Crystal & Symmetry & System & Theory & Remark & Calculated widest gap near the Fermi level [eV] & Net spin moment of the cell [μB] \\
\hline
ZnMg₅S₆ & C2/m & neutral antisite Mg on the S sublattice (Mg_S) (next to 6 Mg), 24-atom host supercell & HSE06 & doubtful & 1.475 & 0.018 \\